Computed values

formula  space group  theory  result
Sc₂SbTe  R3̄m, no. 166  PBEsol  lowest optical phonon frequency at Γ (imaginary shown as negative) 119.9 1/cm; ab-plane electron-phonon resistivity at room temperature 23.10 μΩ-cm; c-axis electron-phonon resistivity at room temperature 25.18 μΩ-cm; electron-phonon coupling parameter 0.294; average distance an electron travels between collisions at room temperature 6.960 nm
stannic oxide (SnO₂)  P2₁/c, no. 14  HSE06  lowest optical phonon frequency at Γ (imaginary shown as negative) 74.96 1/cm